How well do first-principles methods describe ErCo4B (P6/mmm)?

Lattice constant c: calculated: GGA-PBE 6.812 Å | measured: 6.869 Å (CeCo4B type, 298 K)
Lattice constant a: calculated: GGA-PBE 4.976 Å | measured: 4.979 Å; 4.968 Å (CeCo4B type, 298 K)